Simulation summary

| Formula | Space group | System | Theory | Remark | Result |
|---|---|---|---|---|---|
| TaVNb2O10 | Cm | at 5 GPa | vdW-DF-cx | doubtful: the cells may differ in a second way, such as a distortion that only some of them made, so their differences needn't come from the stated change | hole mass (harmonic mean over directions) 2.024 m_e |
| TiSi₃C₃Sn | P3m1, no. 156 | - | PBEsol | - | density of states within about 0.2 eV of the Fermi level 0.364 states/eV per atom; spin polarisation near the Fermi level 33.88 %; largest spin moment on one atom 0.334 μB |
| ordered In₁.₅Al₀.₅O₃ | R3, no. 146 | (0001)-plane biaxial strain: +0.8% | LDA | - | mean electron effective mass 0.18 electron masses |
| HoPtBi | F4̄3m, no. 216 | - | PBEsol | not the ground state | volume 24.7 Å³ per atom |